Task: estimate the PBEsol on r2SCAN+rVV10 geometries result for a slab model of the orthorhombic Pca21 ZrO2 (011) surface (free-standing, 8 cation layers) (polar c axis, F⁻ adsorption on the positive face and F-for-O substitution on the negative face, 2 of each per 38 Å² surface cell) (remark: not checked against measurements).
Answer: energy of the crystal that it was cut from relative to the bulk monoclinic (P21/c) phase 52.3 meV per cation

Q: What does r2SCAN on r2SCAN+rVV10 geometries give for a slab model of the orthorhombic Pca21 Hf0.5Zr0.5O2 (110) surface (free-standing, 3 cation layers) (bare faces, alternately stacked Hf and Zr planes, polar direction parallel to c) (remark: not checked against measurements)?
A: The energy of the crystal that it was cut from relative to the bulk monoclinic (P21/c) phase is 55.3 meV per cation.